Calculated properties

According to GGA-PBE, a freestanding sheet of indium(II) selenide (biaxially strained in plane by +0.75%) has a VBM depth below vacuum of 5.91 eV.

At the HSEsol level, a freestanding sheet of MoSSe (remark: doubtful) shows a VBM depth below vacuum of 6.49 eV.

At the GGA-PBEsol level, a sheet of ZrSSe (remark: doubtful) shows a VBM depth below vacuum of 5.81 eV.

According to GGA-PBEsol, a freestanding sheet of gallium monoselenide has a VBM depth below vacuum of 5.87 eV.

According to HSE06@PBE, a sheet of Sb2SeTe2 (+1.2% biaxial strain in its plane) (remark: doubtful) has a VBM depth below vacuum of 5.13 eV.

According to PBEsol+U, a freestanding sheet of copper dichloride (uniaxially strained in-plane by -1.5%, normal to a shortest lattice vector) (remark: doubtful: it relaxed to a cell whose proportions differ from the given one's by over 8%) has a VBM depth below vacuum of 7.04 eV.

According to GGA-PBEsol, a freestanding sheet of CoCrCl<sub>6</sub> (uniaxial ε = +1% along the shortest lattice translation) has a VBM depth below vacuum of 6.43 eV.

According to GGA-PBEsol, a sheet of As4Se3S3 (remark: doubtful) has a VBM depth below vacuum of 5.36 eV.

At the r2SCAN meta-GGA level, a freestanding sheet of Al<sub>2</sub>SeS (biaxially strained in plane by +1.5%) shows a VBM depth below vacuum of 6.23 eV.

According to GGA-PBE, a freestanding sheet of molybdenum(IV) selenide has a VBM depth below vacuum of 5.32 eV.

At the PBE0@PBE level, a sheet of SnPtS2Se2 (remark: doubtful) shows a VBM depth below vacuum of 6.35 eV.

According to DFT-LDA, a freestanding sheet of WMoS<sub>2</sub>Se<sub>2</sub> has a VBM depth below vacuum of 5.88 eV.

At the GGA-PBEsol level, a freestanding sheet of TaNbSe<sub>2</sub>S<sub>2</sub>I<sub>4</sub> (uniaxially strained in-plane by +0.75%, normal to a shortest lattice vector) shows a VBM depth below vacuum of 5.08 eV.

At the GGA-PBE level, a freestanding sheet of SnMgO<sub>2</sub> (biaxially strained in plane by +1%) shows a VBM depth below vacuum of 5.00 eV.

According to GGA-PBEsol, a freestanding sheet of NiIBr (biaxially strained in plane by +1%) (remark: doubtful) has a VBM depth below vacuum of 5.00 eV.

According to GGA-PBE, a freestanding sheet of Bi<sub>6</sub>SSe<sub>2</sub>Te<sub>6</sub> (remark: doubtful) has a VBM depth below vacuum of 5.40 eV.

According to GGA-PBEsol, a freestanding sheet of copper monobromide has a VBM depth below vacuum of 5.26 eV.

According to r2SCAN meta-GGA, a freestanding sheet of HfZrSe<sub>3</sub>Te has a VBM depth below vacuum of 5.08 eV.

At the HSE06@PBE level, a sheet of ZrS2 shows a VBM depth below vacuum of 6.93 eV.

At the r2SCAN meta-GGA level, a sheet of AlOCl (on the lattice of FeOCl) shows a VBM depth below vacuum of 8.54 eV.

At the DFT-LDA level, a sheet of SnS2 shows a VBM depth below vacuum of 6.88 eV.

At the HSE06 hybrid DFT level, a freestanding sheet of SnPbSe<sub>2</sub> (remark: doubtful) shows a VBM depth below vacuum of 4.37 eV.

At the HSE06@PBE level, a freestanding sheet of BiSb<sub>5</sub>Se<sub>9</sub> (uniaxially strained in-plane by +1.6%, normal to a shortest lattice vector) (remark: doubtful: the k-points may have missed a band edge, or a crossing of bands) shows a VBM depth below vacuum of 5.71 eV.

At the GGA-PBE level, a freestanding sheet of Sn<sub>2</sub>PtSSe<sub>5</sub> (biaxially strained in plane by +4.5%) (remark: doubtful) shows a VBM depth below vacuum of 6.00 eV.